Computed values

## thorium vanadium oxide (ThV4O12) in I41/acd, no. 142
r²SCAN results
⟨q_Bader⟩(Th): 2.97 e
⟨q_Bader⟩(V): 2.30 e
⟨q_Bader⟩(O): -1.01 e

## SrWMnP2 in I-4m2
r²SCAN results
⟨q_Bader⟩(Sr): 1.44 e
⟨q_Bader⟩(W): 0.62 e
⟨q_Bader⟩(Mn): 0.64 e
⟨q_Bader⟩(P): -1.34 e